compound & case & functional & remark & ω$_{harm}$ of the guest (highest mode, fixed host) [cm⁻¹] & harmonic vibrational frequency of the guest's 2nd highest mode with the glass atoms frozen [cm⁻¹] & 3rd highest harmonic frequency of the guest (host atoms fixed) [cm⁻¹] & guest harm. vib. freq. (4th highest, glass fixed) [cm⁻¹] & guest harm. vib. freq. (5th highest, glass fixed) [cm⁻¹] & guest harm. vib. freq. (6th highest, glass fixed) [cm⁻¹] \\
\hline
SiO$_{2}$ in the amorphous state & one HF molecule, static geometry at the minimum-energy site of one simulation cell, centre 2.78 Å from the closest atom of the guest-free glass, closest contact H···O = 1.78 Å & r2SCAN+rVV10 & a learned potential made the glass & 3660 & 680 & 590 & 160 & 100 & 60 \\